DFT results

| Crystal | Space group | System | Method | Remark | Result |
|---|---|---|---|---|---|
| monoclinic HfO2 | - | Mg_Hf–Cu_i complex, charge -3, atom: O with 1 Cu at 2.01 Å, 2 Hf at 2.07 to 2.09 Å, 1 Mg at 2.09 Å and 1 O at 2.54 Å, 2.0 Å from the defect | r2SCAN ΔSCF | such values missed their lab check | O 1s XPS chemical shift vs. the equivalent site in the defect-free crystal -1.25 eV; O 1s core-level binding energy shift relative to the average over O sites in the perfect crystal -1.50 eV; initial-state component of the oxygen 1s XPS chemical shift, referenced to the same crystallographic site in the defect-free host -0.92 eV; final-state contribution to the O 1s core-level shift relative to the same site in the perfect crystal -0.33 eV |
| additional nickel atom in the amorphous Hf2Si2O5N2 matrix | - | in charge state +3, EF = (E_VBM + E_CBM)/2, averaged over the most favourable site per cell | HSE06 on r2SCAN geometries | not checked against measurements; a learned potential made the glass; charge or spin leaves the guest in some cells | solution energy referenced to the isolated Ni atom -0.83 eV |
| Si-I | - | Te_Si, zero net charge | DFT-PBEsol | rough, as its electronic state depends on the k-points | separation between the tellurium atom and each of its 4 nearest silicon atoms 2.66 Å |
| ZnSe | #216 | fully relaxed (111)[11-2] shear deformation | DFT-r2SCAN | - | relative change in shear-plane spacing at 21% shear strain -0.3 %; relative change in shear-plane spacing at 24.5% shear strain -0.6 %; relative change in shear-plane spacing at 28% shear strain -1.0 %; relative change in shear-plane spacing at 31.5% shear strain -1.2 %; relative change in shear-plane spacing at 35% shear strain -1.6 %; relative change in shear-plane spacing at 38.5% shear strain -2.0 % |
| wurtzite AlN | #186 | Ag_Al, charge -1, spin 1/2, about C3v symmetry, nucleus: N with 4 Al at 1.88 to 1.91 Å, 2.9 Å from the atom with the most spin, mean of 3 alike | r2SCAN on HSE06 geometries | in a test radical the isotropic part was over 25% off the all-electron value | ¹⁴N isotropic hyperfine coupling constant 2.97 MHz; dipolar hyperfine coupling T of ¹⁴N (A∥ = A_iso + 2T) 1.16 MHz |
| In at the Σ9 (114)[1-10] symmetric tilt grain boundary in fcc Cu | - | one solute atom per 1.08 nm² | RPBE | only its sign in r2SCAN was checked against measurements | free-surface minus interface segregation energy per solute atom (Rice-Wang, negative = embrittling), with the most stable site on either fracture surface -0.59 eV |
| the gas-phase ligand exchange SiH2Br2 + SiH4 → SiH3Br + SiH3Br | - | - | ωB97M-V//ωB97X-D3(BJ) | not checked against measurements | ΔH‡ (298 K, singlet path, vs. separated reactants) 170.0 kJ/mol |
| amorphous InGaZnO4 slab bearing 6.9 OH per square nanometer of surface | - | band of the Si-H stretch of SiH2 bonded to N and O (the lower in wavenumber of 2 such; one mode per cell) at the reacting site before the step O-SiH2(NEt2)* + H2O → O-SiH2(OH)* + HNEt2 (earlier: SiH2(NEt2)2 binds at O-H and loses NEt2 as HNEt2), 1.2 nm² per periodic cell | r2SCAN+rVV10 | not checked against measurements; one small patch, and a learned potential made the glass | integrated IR absorption intensity per cell, polarised along the surface normal 46 km/mol |
| Al substituting for Mo at the coincidence interface of tetragonal MoSi2(110) with β-Si3N4(0001) | - | substituting for Mo 1.1 Å from the interface plane, one solute atom per 0.53 nm², matched at 3:1 surface cells, rotated by 29.9°, Si3N4 strained by 3.1% and 2.8% | DFT-r2SCAN | not checked against measurements; an idealized interface, with no sites tried inside the Si3N4 | ΔE_seg from a substitutional site in bulk MoSi2 (negative = attractive) -3.26 eV |
| Ge DB (Ge_2Si back-bonded) near SiO2/relaxed Si0.25Ge0.75(001) | - | 0.5 Å into the Si0.25Ge0.75 from interface 2, total charge 0, reaction: Ge• + HF → Ge-F + H | r2SCAN+rVV10 | one path at one site in one model; not checked against measurements | reaction energy (negative = exothermic) 1.42 eV |
| monoclinic Ga2O3 | - | Pb_Ga, octahedral Ga site, +1 charge state, free-carrier scattering neglected, defect concentration 1×10²⁰ cm⁻³ | HSE06 (partly with r2SCAN force constants) + T-matrix and Boltzmann transport | the same calculation in r2SCAN missed its lab check on dopants that give free carriers; the defect's scattering is probably a little low; the longest shear waves are probably too slow | mode-averaged phonon-defect scattering rate at 1 THz with only the interatomic force constants (IFCs) perturbed 0.098 ns⁻¹ |
| amorphous GeO2 | - | one H2O molecule, at one cell's bottleneck, in a ring of 11 Ge and 11 O atoms, centred 2.18 Å from the nearest atom of the undisturbed glass, closest contact H to O 1.89 Å, at the transition state | r2SCAN+rVV10 | a learned potential made the glass | guest harm. vib. freq. (highest, glass fixed) 3780 1/cm; 2nd highest harmonic vibrational wavenumber of the guest in the rigid glass 3670 1/cm; ω_harm of the guest (3rd highest mode, fixed host) 1600 1/cm; 4th highest harmonic normal-mode frequency of the gas species with the glass network fixed 650 1/cm; 5th highest harmonic normal-mode frequency of the gas species with the glass network fixed 560 1/cm; 6th highest harmonic normal-mode frequency of the gas species with the glass network fixed 350 1/cm |